Simulation summary

alpha-quartz silicon dioxide (P3221), (0001) surface plane, 5.5 Å thick film
functional: r²SCAN
VBM depth below vacuum: 8.59 eV
experiment: SiO2 (amorphous): ionisation energy = 9.4 eV

rhombohedral BiSbTe3 (R3m), 2D slab, 1 ML
functional: optB86b-vdW
VBM depth below vacuum: 5.21 eV

ordered In0.5Ga0.5Se, 2D slab
functional: HSE
remark: doubtful
VBM depth below vacuum: 6.56 eV

gallium(II) sulfide, 2D slab
functional: GGA-PBEsol
VBM depth below vacuum: 6.31 eV